First-principles data

crystal & space group & system & theory & remark & result \\
\hline
cubic ordered AlSb$_{0.125}$As$_{0.875}$ & F$\bar{4}$3m, no. 216 & magnesium interstitial, atomically ordered alloy & HSE06 & a lower state may be missing; the guest may have taken a host atom's site; this method missed its lab check & lowest stable charge state q 0.00 e \\
antipolar orthorhombic (Pbca) HfO2 with Ca on 6.25% of the cation sites and compensating vacancies on 3.12% of the O sites & - & clamped to the polar phase's (111) plane at -2% biaxial strain, in its own lowest orientation, one quasi-random Hf30Ca2O62 cell & PBEsol & not checked against measurements & smallest of the three pseudocubic lattice parameters 4.975 angstrom; intermediate axis length of the pseudocubic unit cell 5.064 angstrom; pseudocubic long-axis length 5.203 angstrom \\